| formula | space group | functional | result |
|---|---|---|---|
| NiCu | P-3m1, #164 | DFT (r2SCAN) | log moment slope with log volume 1.04; hydrostatic bulk modulus 186 GPa |
| RbLaGe2Cl8 | P-1, #2 | hybrid DFT (HSE06) | calculated least direct gap 4.58 eV; calculated band gap with spin-orbit coupling 4.45 eV |
| Ca2MgS3 | P-3m1 | r²SCAN shifted to the HSE06 gap | onset of direct absorption at 1 per μm 4.51 eV; calculated onset above band gap 0.94 eV; onset of direct absorption at 10 per μm 4.71 eV; direct absorption at 589 nm 0.00 per μm; efficiency of an ideal solar cell 0.5 μm thick by direct absorption 0.0 % |
| MnPt3O6 | Cmmm, #65 | r²SCAN+U | electron effective mass 2.60 electron masses |
| PbGe3Br8 | R-3m, #166 | r²SCAN+rVV10 | electrons per atom (filled shells, Br 4p) 5.3; band centre from the valence band top (filled shells, Br 4p) -2.16 eV |
| Pd5Si3 | C2/c, #15 | DFT (r2SCAN) | states at the Fermi level 0.26 per eV per atom |
| CuAgGa4 | P4/mmm, #123 | DFT (r2SCAN) | resistivity times mean free path along worst axis 14.4 ×10⁻¹⁶ Ω m² |
| SrAu(SeO3)2 | C2/c, #15 | DFT (r2SCAN) | formation energy -1.24 eV per atom |